First-principles data

monoclinic Ge3Sn4 (space group C2/m) by DFT (PBEsol) (remark: doubtful: the average over energy may be far from the value at the Fermi level itself, and can even change the other way) → DOS within ~0.2 eV of EF 0.456 states/eV per atom
orthorhombic CaMn2O3 (space group Cmmm), in the CaCu2O3 lattice by DFT-LDA → DOS within ~0.2 eV of EF 0.387 states/eV per atom, spin polarization around the Fermi energy -45.16 %, largest on-site spin moment 3.394 Bohr magnetons
bcc Pd by DFT (PBEsol) → DOS within ~0.2 eV of EF 1.239 states/eV per atom, ⟨vF⟩ 4.948 10⁵ m/s
tetragonal CdSn2Se2Te (space group I4/mmm) by WC → DOS within ~0.2 eV of EF 0.227 states/eV per atom
rhombohedral Mg2Ni3Si (space group R-3m), -1% strain applied along the [0001] axis by DFT (r2SCAN) → DOS within ~0.2 eV of EF 0.364 states/eV per atom, strain energy 1.056 meV per atom, longitudinal stress in uniaxial tension (+) or compression (−) -2.512 GPa
hexagonal Hf2InO (space group P6_3/mmc) by mBEEF → DOS within ~0.2 eV of EF 0.549 states/eV per atom
hexagonal SiSe2 (space group P6_3/mmc) by MGGAC (remark: doubtful) → DOS within ~0.2 eV of EF 0.325 states/eV per atom
tetragonal V6MoFe (space group P4/mmm) by DFT (r2SCAN) → DOS within ~0.2 eV of EF 0.979 states/eV per atom
SrNi2GaAl (space group I-4m2) by DFT (PBEsol) → DOS within ~0.2 eV of EF 0.637 states/eV per atom, G_Hill 33.54 GPa, VRH Young's modulus 89.05 GPa, second-order elastic constant C11 126.8 GPa, second-order elastic constant C12 54.38 GPa, second-order elastic constant C13 72.02 GPa
orthorhombic W4Ir2PtAg (space group Pmm2), under biaxial strain of -0.5% in the (001) plane by vdW-DF-cx → DOS within ~0.2 eV of EF 0.531 states/eV per atom
Ag8In (space group I4/mmm) by hybrid DFT (HSE06) (remark: doubtful: the k-mesh, or the interpolation on it, may be too coarse) → DOS within ~0.2 eV of EF 0.234 states/eV per atom
hexagonal SrNiCuSi (space group P6_3mc) by DFT (r2SCAN) → DOS within ~0.2 eV of EF 0.407 states/eV per atom
rhombohedral HfTaC2 (space group R-3m), under biaxial strain of -1% in the (10-10) plane by rev-vdW-DF2 → DOS within ~0.2 eV of EF 0.268 states/eV per atom, ⟨vF⟩ 7.595 10⁵ m/s, strain energy 4.640 meV per atom, average in-plane stress (tensile positive) -6.629 GPa
cubic Zr3Ir (space group Pm-3n), in the Nb3Ir lattice by SOGGA → DOS within ~0.2 eV of EF 0.954 states/eV per atom
rhombohedral BiNi2GaO6 (space group R3) by PBEsol+SOC → DOS within ~0.2 eV of EF 0.294 states/eV per atom, largest on-site spin moment 1.288 Bohr magnetons, highest atom-resolved orbital moment mL in absolute value 0.116 Bohr magnetons
orthorhombic Ca2Co2CuO5 (space group Amm2) by DFT (PBEsol) (remark: doubtful) → DOS within ~0.2 eV of EF 0.710 states/eV per atom, spin polarization around the Fermi energy -57.61 %
tetragonal Hf2Si (space group I4/mcm), +3% strain applied along the [100] axis by MN12-SX → DOS within ~0.2 eV of EF 0.263 states/eV per atom
Nb7Sn (space group I4/mmm) by HISS → DOS within ~0.2 eV of EF 0.918 states/eV per atom
cubic Co3Si (space group Fm-3m), in the Ru3Si lattice by DFT (PBEsol) → DOS within ~0.2 eV of EF 1.326 states/eV per atom, ⟨vF⟩ 2.088 10⁵ m/s, spin polarization around the Fermi energy -67.43 %, largest on-site spin moment 1.771 Bohr magnetons
MgSnSTe (space group P4/mmm), at 2 GPa by revTPSS → DOS within ~0.2 eV of EF 0.037 states/eV per atom
cubic HfFeCd4 (space group F-43m) by DFT (PBEsol) (remark: not the ground state) → DOS within ~0.2 eV of EF 0.672 states/eV per atom, spin polarization around the Fermi energy 4.80 %
WSe2 (space group R-3m) by TASK → DOS within ~0.2 eV of EF 0.343 states/eV per atom
tetragonal Cu2In (space group I4/mmm) by AM05 → DOS within ~0.2 eV of EF 0.221 states/eV per atom, ⟨vF⟩ 12.04 10⁵ m/s, ΔE (vs. P63/mmc phase) -32.46 meV per atom
orthorhombic AuZn5 (space group Amm2) by DFT (r2SCAN) → DOS within ~0.2 eV of EF 0.167 states/eV per atom, ΔE (vs. Cmmm phase) -17.39 meV per atom
Li2CaZrAs4 (space group P4mm), +1.5% biaxial strain in the (110) plane by DFT (PBEsol) → DOS within ~0.2 eV of EF 0.332 states/eV per atom, strain energy 3.119 meV per atom, average in-plane stress (tensile positive) 1.865 GPa
tetragonal NpRh2Ge2 (space group I4/mmm), under biaxial strain of +1.5% in the (110) plane by LDA (VWN) → DOS within ~0.2 eV of EF 2.221 states/eV per atom, spin polarization around the Fermi energy 79.01 %, largest on-site spin moment 3.605 Bohr magnetons
cubic Pd3CuO (space group Pm-3m) by PBEsol+SOC → DOS within ~0.2 eV of EF 0.535 states/eV per atom
monoclinic Zr2TaS6 (space group C2/m) by rVV10 → DOS within ~0.2 eV of EF 0.361 states/eV per atom
Zr4Si2CN (space group P-3m1) by r²SCAN+D3(BJ)-ATM → DOS within ~0.2 eV of EF 0.358 states/eV per atom
tetragonal Ba2CoO2Cl2 (space group I4/mmm), in the Sr2CoO2Cl2 lattice by rev-vdW-DF2 → DOS within ~0.2 eV of EF 0.438 states/eV per atom, spin polarization around the Fermi energy -79.36 %, largest on-site spin moment 1.967 Bohr magnetons
cubic MoCr4Al (space group F-43m) by hybrid DFT (HSE06) → DOS within ~0.2 eV of EF 0.394 states/eV per atom
trigonal SrMgAg2In2 (space group P-3m1), (0001)-plane biaxial strain: +1%, cell clamped out of plane by BLYP → DOS within ~0.2 eV of EF 0.434 states/eV per atom